First-principles data

1. polar o-Hf0.5Zr0.5O2 with 6.25% of the cations replaced by Ce, epitaxially strained to the (001) plane of the polar phase at +3% biaxial strain, in its own lowest-energy orientation, single Hf15Zr15Ce2O64 SQS: HSE06 on r2SCAN+rVV10 geometries (remark: not checked against measurements) theoretical band gap (counting any defect levels) 3.9 eV
2. a Ge dangling bond (backed by three Ge) near the interface of Al2O3 on Ge(001), 0.6 Å into the Ge from interface 2, the lower (001) face of Ge against Al2O3, total charge 0, reaction: Ge-H → bare Ge + H in a nearby bond: RPBE (remark: one path at one site in one model; not checked against measurements) ΔE‡ (forward) 1.58 eV, barrier height for the reverse reaction 0.58 eV, energy of the final state relative to the initial state 1.00 eV